Calculated properties

Zn5Al (space group C2/m) was studied in r2SCAN, where its formation energy per atom equals 0.03 eV/atom.
Rb2TiHF7 (space group P21/m) was studied in r2SCAN, where its average atomic basin volume of rubidium from Bader analysis equals 25.4 Å3, its average atomic basin volume of titanium from Bader analysis equals 6.5 Å3, its average atomic basin volume of hydrogen from Bader analysis equals 1.0 Å3 and its average atomic basin volume of fluorine from Bader analysis equals 16.6 Å3.